Computed values

When InB<sub>7</sub>N<sub>8</sub> (Cm, No. 8) is calculated with PBE+D3(BJ), the ΔE<sub>f</sub> is -0.9 eV per atom.
We ran DFT (PBEsol) on a two-dimensional structure of BiSbSTe<sub>2</sub> (under an in-plane biaxial strain of +3%) and found that its energy difference ΔE with respect to the unstrained lattice is 13.46 meV/atom and its average in-plane stress σ<sub>2D</sub> (+ tensile, − compressive) is 2.280 N/m.
We ran SevenNet-0 (machine-learned potential) on GaGeTaO6 (P42nm) (at 7.5 GPa) and found that its V/N is 10 Å3/atom.
When a two-dimensional structure of NbMoS<sub>4</sub> (+3% in-plane uniaxial strain perpendicular to the shortest lattice vector, other dimensions fixed) is calculated with GFN1-xTB (tight binding), the electronic DOS in a window of about ±0.2 eV centered on the Fermi energy is 0.902 states/eV per atom, the energy difference ΔE with respect to the unstrained lattice is 6.354 meV/atom and the uniaxial stress (tension positive) is 1.953 N/m.
When VPtSi (F-43m, No. 216) (with the lattice vectors of VNiSi) is calculated with DFT (PBE), the electronic DOS in a window of about ±0.2 eV centered on the Fermi energy is 0.682 states/eV per atom, the mean Fermi speed is 2.162 10⁵ m/s, the degree of spin polarisation around E<sub>F</sub> is 67.77 % and the maximum local spin moment is 0.818 Bohr magnetons.
We ran SevenNet-0 (machine-learned potential) on Ru2CoPtSi8 (R-3m) and found that its frequency of the lowest Γ-point optical mode (negative values denote imaginary frequencies) is -35.61 1/cm.
When Sr2Pd2In (C2/c) (+1.6% uniaxial strain along [001]) is calculated with r2SCAN meta-GGA, the electronic DOS in a window of about ±0.2 eV centered on the Fermi energy is 0.384 states/eV per atom.
We ran rev-vdW-DF2 on ordered Sn<sub>0.5</sub>Ge<sub>0.5</sub>Se<sub>0.75</sub>Te<sub>0.25</sub> (Pm, No. 6) (-1.5% isotropic strain within the (001) plane) and found that its lattice constant a is 4.563 Å, its unit-cell edge length b is 4.025 Å, its c-axis lattice parameter is 11.49 Å, its D<sub>calc</sub> is 5.879 g/cm3, its nearest-neighbor distance averaged over all atoms is 2.687 Å and its smallest first-neighbour distance of germanium is 2.596 Å.